solid Ge2H6S (SMILES [GeH3][S][GeH3]), molecular crystal, space group Pbcn, 8 formula units per primitive cell, hypothetical packing copied from the Si analogue; rev-vdW-DF2 (remark: this method missed its lab check on differences between like compounds); ΔZPVE (solid → vapor): -2.7 kJ/mol
polar orthorhombic (Pca21) HfO2 with Y on 6.25% of the cation sites and compensating vacancies on 1.56% of the O sites, (001) film at -1% biaxial strain, one quasi-random Hf30Y2O63 cell, single domain, axis 1 the long one and 3 along the polarization as counted from fluorite; DFT (r2SCAN) (remark: not checked against measurements); e33: -0.93 C/m2; e31: -1.13 C/m2; e32: -1.34 C/m2; e15: -0.13 C/m2; e24: 0.67 C/m2
bare (-111) surface of monoclinic HfO₂, Cl atom (bonded to Si; Cl-Si 2.11 Å) of intact adsorbed SiCl4, θ = 0.76 nm⁻²; PBEsol ΔSCF on r²SCAN+rVV10 geometries (remark: its lab check passed, but had no case like this; at best metastable, as a reacted form is lower); BE(Cl 2p3/2) relative to E_vac of the surface prior to adsorption (single-line experimental calibration): 204.25 eV
isolated neutral N–Ti diatomic system, CM-frame energies, classical scattering off the repulsive wall of the lowest electronic state found; scalar-relativistic PBE0 (remark: not checked against measurements); transport cross section at 100 eV: 1.93 Å²; transport cross section at 300 eV: 1.15 Å²; transport cross section at 1000 eV: 0.526 Å²; transport cross section at 3000 eV: 0.211 Å²
bare Pt(111), one impact of a neutral 6.8 eV Xe atom, incident at 30° from the normal, on a line that passes 1.00 Å from Pt at the top and 1.90 Å from Pt at the top, slab at 0 K, at the moment of the greatest force on the projectile; r²SCAN molecular dynamics (remark: one trajectory, not a mean); total force on the impinging particle: 13.4 eV/Å; projectile distance to the closest platinum atom: 2.13 Å; depth z of the projectile (z = 0 at the topmost host atom, z > 0 below): -1.73 Å; kinetic energy (KE) of the impinging particle: 1.99 eV
clean (100)-oriented TiN surface, reaction MoCl5 → MoCl4* + Cl* at a full inhibitor layer of hexanethiol (bound by HexSH → C6H13S* + ½ H2; 5.6 per nm²), in-plane cell area 1.78 nm², pressure of the gas 10 Pa; transition-state theory on rev-vdW-DF2//r²SCAN+rVV10 (remark: not checked against measurements; from a constrained structure, not a true saddle; the adsorbed precursor is ionized, so this holds only at about one per cell; the inhibitors move aside, over an unknown barrier; the top may be a constrained point on the way into the layer; with estimated vibrations); log10[k(400 °C)/s⁻¹] for the adsorbed precursor state reacting: -12.4
gaseous Ta(OH)3⁺, doublet, cation of: trihydroxotantalum; ωB97X-D3(BJ); ZPVE: 1.064 eV; lowest harmonic wavenumber ν̃_min: 74 cm^-1; highest harmonic vibrational frequency: 3913 cm^-1
V_O near the a-SiO₂/a-InGaZnO₄ interface, model 2, 1.8 Å into the amorphous SiO2 from interface 2, total charge +1, reaction: H in the O vacancy → the vacancy + H on a nearby anion; HISS + transition-state theory with a kT/h prefactor (remark: one path at one site in one model; not checked against measurements); log10 of the forward rate constant (s⁻¹) from the ZPE-corrected barrier at 125 °C: -18.1; log10 of the forward rate constant (s⁻¹) from the ZPE-corrected barrier at 400 °C: -5.2; zero-point-corrected log10 of the reverse reaction rate in s⁻¹ at 125 °C: 11.0; zero-point-corrected log10 of the reverse reaction rate in s⁻¹ at 400 °C: 12.0
an O vacancy holding one H in amorphous In-Ga-Zn oxide (In:Ga:Zn = 2:1:3), mean over sites, Fermi level at the conduction band minimum, against ½O2 and ½H2; DFT (r2SCAN) (remark: a learned potential made the glass; not checked against measurements); E_f (q = +1): 2.88 eV
the reaction MoO2Cl2(g) + 3 SiH3CH3(g) → MoSi2(s) + SiCl2(g) + 2 CO(g) + 15/2 H2(g) + CH3(g); ωB97M-V with measured sublimation enthalpies and rev-vdW-DF2's formation energy of the solid (remark: this method missed its lab check); reaction enthalpy ΔH at T = 298 K: 3.16 eV
perovskite SrTiO₃/LaAlO₃ (111) superlattice, 1:1 cation layers per repeat, no external stress; r²SCAN+rVV10 (remark: not checked against measurements); formation energy relative to 0.5 perovskite SrTiO₃ + 0.5 perovskite LaAlO₃: 40.7 meV per formula unit
parallel bilayer SnSe₂ with AbC BcA stacking, registry given bottom first, anions in caps; optB86b-vdW (remark: not checked against measurements); calculated bandgap: 0.42 eV
SiBr₃I* → SiBr₂I* + Br* on Si-terminated TiSi(210) (b < c < a); optB88-vdW//rev-vdW-DF2 (remark: the same calculation in rev-vdW-DF2 missed its lab check; it probably has a faster way to split; no saddle, as the path falls straight to the products; the top lies below the separated reactants or products); energy barrier of the proposed pathway from the adsorbed reactant: -0.06 eV; E_max(proposed path) − E(gas-phase reactant): -1.13 eV
Σ11 (113) STGB with a [1-10] tilt axis in fcc Ag; RPBE (remark: not checked against measurements); work of separation of the interface: 1.18 J/m2
tungsten-doped SnO₂ (P42/mnm) with [W_Sn] = 8.6×10²⁰ cm⁻³ (3.12% of that sublattice), periodic dopants in the neutral charge state, lattice vectors of the r2SCAN-relaxed undoped host, spin-orbit effects omitted; DFT (r2SCAN) (remark: the same calculation in HSE06 missed its lab check); c-axis optical effective mass of the undoped host at the same electron density in the rigid-band approximation: 0.332 m_e; optical effective mass for E ⊥ c (pure host, rigid bands, equal electron count): 0.405 m_e
(-111) crystal plane of beta-phase ZrF₄, as a surface, reaction Zr* + F* + HI(g) → ZrI* + HF(g) at a top Zr atom (originally bonded to 6 F), periodic surface cell, 1.80 nm² in area; rev-vdW-DF2//r²SCAN+rVV10 (remark: not checked against measurements); ligand uptake energy (negative = exothermic): 0.44 eV